DFT results

Crystal & Case & Theory & Remark & Result \\
\hline
rearranged form of bare β-Si3N4(0001) & one impact of a neutral 15 eV Ar atom, incident along the normal, aimed at a point 0.1 Å from the highest Si atom, on a line that passes 0.10 Å from Si 0.6 Å below the top and 1.66 Å from N at the top, slab at 0 K, depths below the host's highest atom, negative above it & r2SCAN molecular dynamics & one trajectory, not a mean & depth of the projectile (at 1.3 fs) -3.19 Å; depth of the projectile (at 8.9 fs) -2.54 Å; depth of the projectile (at 16.6 fs) -1.89 Å; depth of the projectile (at 24.8 fs) -1.25 Å; depth of the projectile (at 30.9 fs) -0.89 Å; depth of the projectile (at 47.2 fs) -0.85 Å \\
pristine TiN(100) & one impact of a neutral 5 eV O atom, perpendicular incidence, aimed at a spot 0.1 Å from the uppermost Ti, trajectory missing an Ti at 0.2 Å depth by 0.10 Å and an N at 2.2 Å depth by 0.10 Å, substrate temperature 0 K, depths below the highest host atom, negative above it & r2SCAN molecular dynamics & one trajectory, not a mean & depth of the projectile (at 1.1 fs) -3.01 Å; depth of the projectile (at 8.7 fs) -2.38 Å; depth of the projectile (at 15.4 fs) -1.74 Å; depth of the projectile (at 22.5 fs) -1.18 Å; depth of the projectile (at 25.3 fs) -1.30 Å; depth of the projectile (at 33.6 fs) -1.96 Å \\
Si(100)-(2×1), with one H on each dimer atom & one impact of a neutral 50 eV Ar atom, incident along the normal, on a line that passes 0.35 Å from H 1.4 Å above the top and 0.28 Å from Si at the top, slab at 0 K, depths below the host's highest atom, negative above it & r2SCAN molecular dynamics & one trajectory, not a mean & depth of the projectile (at 0.8 fs) -4.32 Å; depth of the projectile (at 5 fs) -3.67 Å; depth of the projectile (at 9.2 fs) -3.02 Å; depth of the projectile (at 13.5 fs) -2.37 Å; depth of the projectile (at 18 fs) -1.74 Å; depth of the projectile (at 23.1 fs) -1.12 Å \\
bare Si0.5Ge0.5(100), with buckled dimers (p(2×2)) & one impact of a neutral 50 eV Ar atom, incident along the normal, aimed at a point 0.1 Å from the highest atom, which is Ge, on a line that passes 0.09 Å from Ge at the top and 1.84 Å from Ge 1.7 Å below the top, slab at 0 K, at the moment of the greatest force on the projectile & r2SCAN molecular dynamics & the slab is thin for this impact; one trajectory, not a mean & depth of the projectile (below the host's highest atom, negative above it) -1.19 Å \\